GaAs (F-43m), in biaxial tension in (110), equal strains in the plane, free along its normal; r2SCAN; in-plane normal stress σ_[001] at σ_max (+ for tension) 12.7 GPa; in-plane normal stress σ ⊥ [001] at σ_max (+ for tension) 12.6 GPa; d_min(Ga–As) at peak stress (neighbor pairs of the unstrained lattice) 2.54 Å; d_max(Ga–As) at peak stress over pairs that are neighbors at zero strain 2.84 Å
hexagonal AlN (P6₃mc, #186), wurtzite phase, strained uniaxially along the (112̄0) normal, zero transverse strain; r2SCAN (remark: past the first instability in r2SCAN); in-plane normal stress σ_[0001] at σ_max (+ for tension) 15.1 GPa; in-plane normal stress σ ⊥ [0001] at σ_max (+ for tension) 18.0 GPa; d_min(Al–N) at peak stress (neighbor pairs of the unstrained lattice) 1.92 Å; d_max(Al–N) at peak stress over pairs that are neighbors at zero strain 2.22 Å
NiSi (Pnma), MnP-type structure, axes b < a < c, in uniaxial strain normal to (100), lateral lattice held; r2SCAN; in-plane normal stress σ_[010] at σ_max (+ for tension) 17.6 GPa; in-plane normal stress σ ⊥ [010] at σ_max (+ for tension) 12.5 GPa; min. Ni-Ni distance at max. stress (neighbors defined at zero strain) 2.7 Å; longest Ni–Ni bond length at peak stress (bonds as defined in the unstrained crystal) 3.16 Å; d_min(Ni–Si) at peak stress (neighbor pairs of the unstrained lattice) 2.35 Å; d_max(Ni–Si) at peak stress over pairs that are neighbors at zero strain 2.77 Å
hexagonal TaN (P6̄m2, #187), WC-type, equibiaxial tensile strain in the (112̄0) plane, relaxed along the plane normal; r2SCAN; in-plane normal stress σ_[0001] at σ_max (+ for tension) 63.5 GPa; in-plane normal stress σ ⊥ [0001] at σ_max (+ for tension) 43.7 GPa; d_min(Ta–N) at peak stress (neighbor pairs of the unstrained lattice) 2.28 Å; d_max(Ta–N) at peak stress over pairs that are neighbors at zero strain 2.63 Å
cubic Si (Fd3̄m, #227), (100) equi-biaxial tensile straining with free Poisson relaxation perpendicular to the plane; r2SCAN; in-plane normal stress σ_[010] at σ_max (+ for tension) 17.0 GPa; in-plane normal stress σ ⊥ [010] at σ_max (+ for tension) 17.0 GPa; min. Si-Si distance at max. stress (neighbors defined at zero strain) 2.52 Å; longest Si–Si bond length at peak stress (bonds as defined in the unstrained crystal) 2.52 Å
cubic NiAl (Pm3̄m, #221), (100) equi-biaxial tensile straining with free Poisson relaxation perpendicular to the plane; r2SCAN (remark: past the first instability in r2SCAN); in-plane normal stress σ_[010] at σ_max (+ for tension) 30.8 GPa; in-plane normal stress σ ⊥ [010] at σ_max (+ for tension) 30.8 GPa; min. Ni-Ni distance at max. stress (neighbors defined at zero strain) 2.54 Å; longest Ni–Ni bond length at peak stress (bonds as defined in the unstrained crystal) 3.55 Å; min. Al-Al distance at max. stress (neighbors defined at zero strain) 2.54 Å; longest Al–Al bond length at peak stress (bonds as defined in the unstrained crystal) 3.55 Å
cubic W (Im3̄m, #229), (110) equi-biaxial tensile straining with free Poisson relaxation perpendicular to the plane; r2SCAN (remark: past the first instability in r2SCAN); in-plane normal stress σ_[001] at σ_max (+ for tension) 27.3 GPa; in-plane normal stress σ ⊥ [001] at σ_max (+ for tension) 33.1 GPa; min. W-W distance at max. stress (neighbors defined at zero strain) 2.68 Å; longest W–W bond length at peak stress (bonds as defined in the unstrained crystal) 3.48 Å
cubic RuAl (Pm3̄m, #221), (100) equi-biaxial tensile straining with free Poisson relaxation perpendicular to the plane; r2SCAN (remark: run without spin, though a magnetic state lies lower at the highest stress; past the first instability in r2SCAN); in-plane normal stress σ_[010] at σ_max (+ for tension) 33.4 GPa; in-plane normal stress σ ⊥ [010] at σ_max (+ for tension) 33.4 GPa; min. Ru-Ru distance at max. stress (neighbors defined at zero strain) 2.7 Å; longest Ru–Ru bond length at peak stress (bonds as defined in the unstrained crystal) 3.46 Å; min. Al-Al distance at max. stress (neighbors defined at zero strain) 2.7 Å; longest Al–Al bond length at peak stress (bonds as defined in the unstrained crystal) 3.46 Å
cubic C (Fd3̄m, #227), (100) equi-biaxial tensile straining with free Poisson relaxation perpendicular to the plane; r2SCAN; in-plane normal stress σ_[010] at σ_max (+ for tension) 115.2 GPa; in-plane normal stress σ ⊥ [010] at σ_max (+ for tension) 115.2 GPa; min. C-C distance at max. stress (neighbors defined at zero strain) 1.79 Å; longest C–C bond length at peak stress (bonds as defined in the unstrained crystal) 1.79 Å
SiO2 (P3121), α-quartz structure, in biaxial tension in (10-10), equal strains in the plane, free along its normal; r2SCAN; in-plane normal stress σ_[1̄21̄0] at σ_max (+ for tension) 35.5 GPa; in-plane normal stress σ ⊥ [1̄21̄0] at σ_max (+ for tension) 35.6 GPa; d_min(Si–O) at peak stress (neighbor pairs of the unstrained lattice) 1.67 Å; d_max(Si–O) at peak stress over pairs that are neighbors at zero strain 1.87 Å
cubic InP (F4̄3m, #216), (111) equi-biaxial tensile straining with free Poisson relaxation perpendicular to the plane; r2SCAN; in-plane normal stress σ_[11̄0] at σ_max (+ for tension) 12.1 GPa; in-plane normal stress σ ⊥ [11̄0] at σ_max (+ for tension) 12.1 GPa; d_min(In–P) at peak stress (neighbor pairs of the unstrained lattice) 2.54 Å; d_max(In–P) at peak stress over pairs that are neighbors at zero strain 2.95 Å
cubic Mo (Im3̄m, #229), (100) equi-biaxial tensile straining with free Poisson relaxation perpendicular to the plane; r2SCAN; in-plane normal stress σ_[010] at σ_max (+ for tension) 30.6 GPa; in-plane normal stress σ ⊥ [010] at σ_max (+ for tension) 30.6 GPa; min. Mo-Mo distance at max. stress (neighbors defined at zero strain) 2.84 Å; longest Mo–Mo bond length at peak stress (bonds as defined in the unstrained crystal) 3.42 Å